Computed values

Compound, Case, Method, Remark, Result
scission of surface-bound Mo(C6H6)2 into surface-bound Mo(C6H6) and C6H6 on Mo(110) predosed with O to 11.4 atoms/nm², 1.75 nm² cell, harmonic transition-state theory on rev-vdW-DF2, "this method missed its lab check on clean surfaces' barriers; the layer rearranges into a higher form than its reference, and a lower one may exist; the layer has a lower arrangement that the search missed; the path may rise further; only an estimate, as no saddle converged", "log10 of the site-normalized backward rate constant in s⁻¹ at unit coverages, 300 °C -0.9"
the reaction HCOOH* → HCO* + OH* on Ru(0001) precovered with 2.5 acac per nm², "1.59 nm² cell, acac: acetylacetonate", harmonic transition-state theory on r2SCAN+rVV10//rev-vdW-DF2, the same calculation in rev-vdW-DF2 missed its lab check on clean surfaces' barriers; an adsorbed state may be short-lived, "log10 of the site-normalized backward rate constant in s⁻¹ at unit coverages, 300 °C 2.2"
decomposition of adsorbed Al(C2H5)3F to adsorbed Al(C2H5)2F and adsorbed C2H5 on Al/Ru-terminated RuAl(110), -, harmonic transition-state theory on RPBE//rev-vdW-DF2, -, "log10 of the site-normalized backward rate constant in s⁻¹ at unit coverages, 300 °C 5.6"
SiH3CH3* → SiH2CH3* + H* on Co/Si-terminated CoSi(100) with 1.9 EtCp/nm² preadsorbed, 1.56 nm² cell, harmonic transition-state theory on rev-vdW-DF2, this method missed its lab check on clean surfaces' barriers, "log10 of the site-normalized backward rate constant in s⁻¹ at unit coverages, 300 °C 8.9; log10 of the reactive uptake coefficient at 300 °C, excluding site blocking by the layer 0.0"
decomposition of SiFI3* into SiFI2* and I* over Si/Ti-terminated TiSi2(131) in the C54 phase (lattice constants ordered a < b < c), -, harmonic transition-state theory on optB88-vdW//rev-vdW-DF2, "the same calculation in rev-vdW-DF2 missed its lab check on barriers; it probably has a faster way to split; no saddle, as the path falls straight to the products", "log10 of the site-normalized backward rate constant in s⁻¹ at unit coverages, 300 °C 0.9; log10 of the reaction probability per incident gas molecule at 300 °C 0.0"
the reaction Ni(dmap)2* → Ni(dmap)* + dmap* on Ni/Si-terminated NiSi(111) precovered with 10.4 O per nm², "1.54 nm² cell, dmap: 1-dimethylamino-2-propoxide", harmonic transition-state theory on rev-vdW-DF2, "this method missed its lab check on clean surfaces' barriers; the surface itself rearranges; the layer rearranges into a lower form than its reference; the layer has a lower arrangement that the search missed; the barrier may be far too high, as the path may not begin at the reactant's lowest pose; counts from the reactant's rearranged layer; the top may be too high, as its layer is in a higher form than the reactant's; may include a further rebuilding of the surface; a lower path may have been missed", "log10 of the site-normalized backward rate constant in s⁻¹ at unit coverages, 300 °C -30.5"
decomposition of surface-bound Rh(cyclo-C(CH2)CHCHCHCH) to adsorbed Rh and adsorbed cyclo-C(CH2)CHCHCHCH on rhodium (100), -, harmonic transition-state theory on rev-vdW-DF2, this method missed its lab check on barriers, "log10 of the site-normalized backward rate constant in s⁻¹ at unit coverages, 300 °C 6.1"
cyclo[CH(SiCl2)CHCHCHCH]* → cyclo[CH(SiCl)CHCHCHCH]* + Cl* on the Sc/Si-terminated ScSi(010) surface (axes c < a < b), -, harmonic transition-state theory on RPBE//rev-vdW-DF2, the saddle is mainly another motion than the bond's breaking; further bonds break past the saddle, "log10 of the site-normalized backward rate constant in s⁻¹ at unit coverages, 300 °C 3.1"
the reaction Zn(Me-amd)(C2H5)* → Zn(C2H5)* + Me-amd* on Ni(111), "Me-amd: N,N'-dimethylacetamidinate", harmonic transition-state theory on optB88-vdW//rev-vdW-DF2, the same calculation in rev-vdW-DF2 missed its lab check on barriers; no saddle was found on the path, "log10 of the site-normalized backward rate constant in s⁻¹ at unit coverages, 300 °C 9.1; log10 of the reaction probability per incident gas molecule at 300 °C 0.0"
the reaction W((CH3)3CN)* → W(CH3C(CH2)(CH3)N)* + H* on W(110), -, harmonic transition-state theory on r2SCAN+rVV10//rev-vdW-DF2, "the same calculation in rev-vdW-DF2 missed its lab check on barriers; the barrier may be too low, as DFT didn't follow the whole path", "log10 of the site-normalized backward rate constant in s⁻¹ at unit coverages, 300 °C 3.6"
reaction CH4* → CH3* + H* on Si-terminated tetragonal MoSi2(112) precovered with 6.5 CH3 per nm², 1.24 nm² cell, harmonic transition-state theory on r2SCAN+rVV10//rev-vdW-DF2, "the same calculation in rev-vdW-DF2 missed its lab check on clean surfaces' barriers; the surface itself rearranges; the layer rearranges into a higher form than its reference, and a lower one may exist; an adsorbed state may be short-lived; the layer has a lower arrangement that the search missed; may include a further rebuilding of the surface", "log10 of the site-normalized backward rate constant in s⁻¹ at unit coverages, 300 °C 1.1"
H2* → 2 H* on N-precovered Ir(111) (5.8 N/nm²), 1.03 nm² cell, harmonic transition-state theory on optB88-vdW//rev-vdW-DF2, the same calculation in rev-vdW-DF2 missed its lab check on clean surfaces' barriers; the saddle is mainly another motion than the bond's breaking, "log10 of the site-normalized backward rate constant in s⁻¹ at unit coverages, 300 °C 8.4; log10 of the reactive uptake coefficient at 300 °C, excluding site blocking by the layer -0.2"
the reaction Si3H8* → SiH3SiH2SiH2* + H* on Si-terminated CoSi2(111) precovered with 9.0 Cl per nm², 1.12 nm² cell, harmonic transition-state theory on RPBE//rev-vdW-DF2, "the surface itself rearranges; the layer rearranges into a higher form than its reference, and a lower one may exist; may include a further rebuilding of the surface; a lower path may have been missed", "log10 of the site-normalized backward rate constant in s⁻¹ at unit coverages, 300 °C 3.1; log10 of the reactive uptake coefficient at 300 °C, excluding site blocking by the layer -32.8"
SiH2I2* dissociation into SiH2I* and I* on Si-terminated TaSi2(10-12) with 9.2 preadsorbed Cl atoms per nm², 1.53 nm² cell, harmonic transition-state theory on RPBE//rev-vdW-DF2, "the surface itself rearranges; the layer rearranges into a higher form than its reference, and a lower one may exist; the layer has a lower arrangement that the search missed; the barrier may be too high, as the path starts above the reactants' lowest state; counts from the reactant's rearranged layer; the top may be too high, as its layer is in a higher form than the reactant's; may include a further rebuilding of the surface; the layer is metastable; DFT didn't follow the whole path", "log10 of the site-normalized backward rate constant in s⁻¹ at unit coverages, 300 °C 0.6"
reaction SiH4* + F* → SiH3* + HF* on Si-terminated Mo3Si(110) precovered with 17.7 F per nm², 1.35 nm² cell, harmonic transition-state theory on rev-vdW-DF2, "this method missed its lab check on clean surfaces' barriers; the surface itself rearranges; the layer rearranges into a higher form than its reference, and a lower one may exist; only an estimate, as no saddle converged", "log10 of the site-normalized backward rate constant in s⁻¹ at unit coverages, 300 °C 2.2"
reaction Cu(P(CH3)3)(Cp)* → Cu(Cp)* + P(CH3)3* on Al/Cu-terminated θ-CuAl2(101), -, harmonic transition-state theory on optB88-vdW//rev-vdW-DF2, the same calculation in rev-vdW-DF2 missed its lab check on barriers, "log10 of the site-normalized backward rate constant in s⁻¹ at unit coverages, 300 °C 3.1; log10 of the reaction probability per incident gas molecule at 300 °C 0.0"